BaSr$_{2}$Mg$_{2}$As$_{4}$ (C2/m, #12) / rev-vdW-DF2 / mixing enthalpy with respect to C2/m Ba$_{3}$Mg$_{2}$As$_{4}$ and C2/m Sr$_{3}$Mg$_{2}$As$_{4}$: 22.16 meV atom⁻¹